| Compound | Symmetry | Case | Theory | Result |
|---|---|---|---|---|
| BaSr₃F₈ | R-3m | - | GGA-PBE | calculated maximum gap around the Fermi energy 6.935 eV; calculated energy gap between occupied and unoccupied states 6.935 eV |
| MgZnO₂ | R3m | (11-20) facet, 9.8 Å thick | GGA-PBE | ionization energy 5.5 eV |
| Pt₃NiS₄ | Pmmm | (1 1 0) facet, 12.0 Å thick | GGA-PBE | calculated min. direct gap 0.165 eV |
| luzonite-type AlGa₃As₄ | - | point defect B_Ga, site fraction 1/12 | GGA-PBEsol | lattice constant a 5.630 angstrom; doped-site bond distance d_avg, averaged over the 4 nearest neighbours 2.144 angstrom; relative change in volume per atom -3.043 % |
| HfZrN2 | P-6m2 | C substituting for N, 25% C | vdW-DF-C09 | density of electronic states g(E) within roughly 0.4 eV on either side of the Fermi level 0.259 states/eV per atom |
| Zr₆FeTe₂ | P31m | point defect Br_Te, site fraction 1/6 | r²SCAN | lattice constant a 7.790 angstrom; unit-cell edge length c 3.589 angstrom; doped-site bond distance d_avg, averaged over the 9 nearest neighbours 2.983 angstrom; relative change in volume per atom -0.907 % |
| Sn3Ge5S4Se4 | Pm | sheet, 1 layer | rev-vdW-DF2 | energy of cleavage 0.5 J/m² |
| Ru₂ZnSi | P4/mmm | (1 1 0) facet, 6.2 Å thick | GGA-PBEsol | mean distance to the closest neighbouring atom 2.488 angstrom; distance between the top and bottom atomic planes of the slab 4.290 angstrom; minimum nearest-neighbour distance 2.432 angstrom |